DFT results

When β-PdCu is calculated with PBEsol, the calculated density is 10.85 g/cm³, the mean nearest-neighbor separation is 2.566 angstrom, the a is 2.963 angstrom and the average of the 12 shortest interatomic distances from the Pd site is 2.698 angstrom. As measured, it has a = 2.99 Å (CsCl type).
We ran OFR2 on Hf<sub>2</sub>SnS<sub>4</sub>Se<sub>2</sub> in #156 (pressurized to 2 GPa) and found that its computed minimum vertical band gap is 1.403 eV.